Calculated properties

- PtSe2Br2 in C2/m, free-standing 2D crystal, 1 monolayer: r2SCAN+D3(BJ) electron affinity 5.32 eV
- Zr2N2O in C2/m, (010) surface, 8.5 Å film: r2SCAN+D3(BJ)-ATM electron affinity 2.99 eV
- RbLiSnF6 in P312, (11-20) facet, 8.1 Å thick: DFT (r2SCAN) electron affinity 4.03 eV
- CsInBr3 in R-3, (10-10) facet, 7.0 Å thick: HISS electron affinity 3.35 eV
- Ga4NP2As in P3m1, (11-20) facet, 7.4 Å thick: DFT (LDA) electron affinity 4.32 eV
- CdHg2SeTe2 in Cmc21, (010) facet, 3.9 Å thick: hybrid DFT (HSE06) electron affinity 3.77 eV
- TeSe2 in C2/m, free-standing 2D crystal, 4-layer slab: DFT (LDA) electron affinity 4.52 eV
- Mg2Si3O8 in C2/m, (110) facet, 9.4 Å thick: hybrid DFT (HSE06) electron affinity 2.38 eV